First-principles data

* HgCdSTe (R3m, No. 160), ε$_{biax}$ = +1% in the (0001) plane: Stillinger-Weber (force field) strain energy 1.652 meV/atom, mean in-plane stress σ$_{∥}$ (positive = tensile) 0.916 GPa
* magnesium hexafluorostannate (MgSnF$_{6}$) (R-3, No. 148): SevenNet-0 (machine-learned potential) E$_{form}$ -2.87 eV atom⁻¹
* La$_{4}$SnPbO$_{10}$ (P2/m, No. 10), +1.5% [010] uniaxial strain: r²SCAN+rVV10 atomic volume 13.8 A^3/atom
* Cu$_{2}$SiTe$_{3}$ (Cm, No. 8), Imm2-ordered: BEEF-vdW near-Fermi-level density of states (DOS, window half-width ≈ 0.4 eV) 0.176 states/eV per atom
* CdBAsO$_{5}$ (P3$_{1}$21, No. 152), constrained to the CaBAsO$_{5}$ lattice: HSE12s computed lowest direct bandgap 3.575 eV
* Lu2AsTe (P-6m2): PET-OMAD-S (machine-learned potential) isotropic shear modulus μ (Hill approximation) 26.40 GPa, modulus of elasticity (Hill average) 69.01 GPa, highest Gamma-point phonon wavenumber of the calculated cell 178.8 cm-1, energy difference ΔE with respect to the P63/mmc ordered configuration 69.09 meV/atom, Poisson's ratio (Voigt–Reuss–Hill average) 0.307, longitudinal wave speed c$_{L}$ in a polycrystal 3.211 km s⁻¹
* zinc aluminate (ZnAl$_{2}$O$_{4}$) (P-42m, No. 111), constrained to the CdAl$_{2}$O$_{4}$ lattice: PBEsol computed E$_{gap}$ 2.29 eV
* PtNi$_{4}$Al$_{5}$ (P4/m, No. 83): r²SCAN near-Fermi-level density of states (DOS, window half-width ≈ 0.2 eV) 0.370 states/eV per atom
* Fe$_{2}$CrCSn (P4/mmm, No. 123), ε$_{biax}$ = -1% in the (001) plane: rVV10 total magnetic moment per atom 0.68 Bohr magnetons per atom
* C$_{5}$H$_{4}$N$_{2}$O$_{3}$S$_{2}$ (P-1, No. 2), P = 0.5 GPa: r²SCAN+D3(BJ) lowest ω$_{opt}$(Γ) (< 0 if imaginary) 65.44 cm-1
* Zr$_{2}$In (Cmcm, No. 63), constrained to the Ti$_{2}$In lattice: LDA near-Fermi-level density of states (DOS, window half-width ≈ 0.2 eV) 0.765 states/eV per atom
* NbVN$_{2}$ (Pmm2, No. 25), +0.5% [010] uniaxial strain: r²SCAN lattice parameter a 2.768 Å, lattice parameter b 2.874 Å, length of lattice vector c 4.915 Å, ρ 7.298 g/cc, mean NN distance 2.132 Å, smallest first-neighbour distance of nitrogen 2.107 Å